DFT results

crystal, case, functional, remark, "min(apc, bpc, cpc) [Å]", intermediate pseudocubic lattice parameter [Å], maximum pseudocubic lattice parameter [Å]
"(Ca, Ta) co-doped monoclinic HfO2 (P21/c) with 6.25% Ca and 12.5% Ta on the cation sites", "zero stress, one Hf26Ta4Ca2O64 special quasirandom structure (SQS)", DFT (r2SCAN), not checked against measurements, 5.117, 5.183, 5.289